{"compound": "Ga–O bond cleavage by F⁻ in the gallium silicate cluster model Ga(OH)2(H2O)-OSi(OH)3 in aqueous solution", "system": "3 extra explicit H2O, [etchant] = 1 M, incoming ligand coordinates to the metal first", "method": "ωB97M-V/C-PCM//B3LYP-D4", "remark": "this method missed its lab check; includes the metal's uptake of water; the metal may hold too few waters; forms with a further bridge, which can be much lower, were left out", "Gibbs energy of the reactant complex relative to the separated reactants (25 °C) [kJ/mol]": -27.9, "Gibbs energy of the intermediate relative to the separated reactants (with the bond whole and a new group other than water on the metal, 25 °C) [kJ/mol]": -50.0, "Gibbs energy of the second transition state relative to the separated reactants (Ga-O breaks and 2 H transfers, 25 °C) [kJ/mol]": 3.7}
{"compound": "molybdenite (MoS2)", "space_group": "P63/mmc, #194", "system": "pair made of substitutional N on the S site and substitutional W on the Mo site, 2H polytype, at the measured lattice, charge -1, Cs symmetry, local vibrational mode: the 4th highest of 4, mostly of atoms other than the defect's N, in a phonon gap", "method": "DFT-r2SCAN", "remark": "its lab check passed, but had no case like this", "harmonic wavenumber [cm-1]": 248}
{"compound": "a-InGaZnO (In:Ga:Zn = 2:1:3)", "system": "O atom (bonded to 2 In and 1 Ga; 3.91 Å from the defect) at interstitial H (charge -1; as a hydroxyl; nearest metals Zn at 2.3 Å, Zn at 2.4 Å, Zn at 2.5 Å, Zn at 2.6 Å and In at 2.8 Å)", "method": "DFT-r2SCAN", "remark": "such values missed their lab check; a learned potential made the glass; metals trap two of the electrons, and in HSE06 such forms are almost never as stable as charge +1; includes a lasting rearrangement of the glass", "quadrupole coupling C_Q of ¹⁷O [MHz]": 4.42, "field-gradient asymmetry η": 0.59}
{"compound": "monoclinic HfO2", "space_group": "P21/c", "system": "Nb on Hf's site next to Sr on Hf's site, charge 0, spin 1/2, about C1 symmetry, nucleus: Hf with 7 O at 2.03 to 2.28 Å, 3.89 Å from the atom with the most spin", "method": "DD-PBE0 on HSE06 geometries", "remark": "this charge is never the stable one; the isotropic part lacks core polarization", "isotropic ¹⁷⁷Hf hyperfine coupling a [MHz]": 6.20, "axial ¹⁷⁷Hf hyperfine coupling b (A∥ = a + 2b) [MHz]": 3.10}
{"compound": "4H-SiC", "space_group": "P63mc", "system": "Fe on Si's site, 4H polytype, hexagonal (h) Si site, charge +2, 2 unpaired electrons", "method": "DFT-PBEsol", "remark": "from a small supercell, whose images affect the defect strongly; sensitive to a small gap between the defect's levels", "on-site force constant of Fe (softest direction) [eV/Å²]": 23.0, "on-site force constant of Fe (intermediate direction) [eV/Å²]": 23.0, "on-site force constant of Fe (stiffest direction) [eV/Å²]": 23.1}
{"compound": "Si2Cl6 on Ni/Si-terminated NiSi(111) with 7.8 preadsorbed Ni atoms/nm²", "system": "periodic surface cell of 1.16 square nanometres", "method": "r²SCAN+rVV10//rev-vdW-DF2", "remark": "the same calculation in rev-vdW-DF2 missed its lab check on clean surfaces; an adsorbed state may be short-lived; it binds differently on the clean surface", "change in adsorption energy from the clean surface (positive if weaker) [eV]": -0.89}
{"compound": "Ga2O3 in the amorphous phase", "system": "O atom (bonded to 3 Ga; 3.20 Å from the defect) at an O vacancy holding two H (charge 0; as two H on metals; the missing O was bonded to 3 Ga; nearest metals Ga at 1.7 Å, Ga at 2.1 Å, Ga at 2.9 Å, Ga at 3.2 Å and Ga at 3.5 Å)", "method": "HSE06 on r²SCAN geometries", "remark": "such values missed their lab check; a learned potential made the glass", "quadrupole coupling C_Q of ¹⁷O [MHz]": 5.92}
{"compound": "Sb2Te3", "system": "recoiling Te atom, tetradymite structure, bonded to 3 Sb, 140-atom cell at 0 K, at r2SCAN+rVV10's lattice, kicked about 3° off [10-10], 64° from pointing at a bonded neighbour, on a line that passes 1.8 Å from the Sb atom 4.9 Å ahead, one trajectory after a recoil of 8.29 eV", "method": "r²SCAN molecular dynamics", "potential energy over the perfect crystal's (at 79.27 fs) [eV]": 4.78, "potential energy over the perfect crystal's (at 120.41 fs) [eV]": 5.02, "potential energy over the perfect crystal's (at 180.41 fs) [eV]": 5.73, "potential energy over the perfect crystal's (at 262.91 fs) [eV]": 5.75, "potential energy over the perfect crystal's (at 397.91 fs) [eV]": 5.42, "potential energy over the perfect crystal's (at 592.91 fs) [eV]": 5.24}
{"compound": "gas-phase conversion of SnCl2 to Sn(SiCl3)Cl via silylation by SiHCl3 with release of HCl", "method": "PBE0-D3(BJ)//ωB97X-D3(BJ)", "remark": "not checked against measurements", "reaction enthalpy at 298 K [kJ/mol]": 116.6}
{"compound": "dimerized Si(100) (2×1) fully covered by OH/H pairs, one per dimer, with the OH groups in line along one side of the row", "system": "surface O atom (bonded to Si, and to Mo of the adsorbate; 0.1 Å above the adsorbate-free surface's top heavy atom) beside reacted Mo(NtBu)2(NMe2)2 (turned into C12H31MoN4 (with H from the slab, on O)), adsorbate coverage of 0.42 per nm²", "method": "HSE06 ΔSCF on r²SCAN+rVV10 geometries", "remark": "its lab check passed, but had no case like this; the surface is metastable, as it has a lower form; other products may be lower", "core-level O 1s binding energy (from the vacuum level of the adsorbate-free surface, calibrated to one measured line) [eV]": 534.64}
{"compound": "aqueous cleavage of the Sn-O bond of Sn(OH)3-OZn(OH)(H2O)2 (a cluster model of an oxide of In, Ga, Zn or Sn, such as IGZO or ITO) by HF with H3O⁺", "system": "explicit solvation by 3 extra waters, 1 molar etchant in preassociated form, bond from metal to entering group formed first", "method": "ωB97M-V/SMD//B3LYP-D4", "remark": "this method missed its lab check; includes the metal's uptake of water; the metal may hold too few waters; forms with a further bridge, which can be much lower, were left out", "Gibbs energy of the product complex relative to the separated reactants (25 °C) [kJ/mol]": -182.6}
{"compound": "adsorbed Ta monomer on compressively strained Cu(111) (1.5%, biaxial)", "method": "r²SCAN+rVV10", "remark": "not checked against measurements", "hopping diffusion barrier in the easiest direction [eV]": 0.031}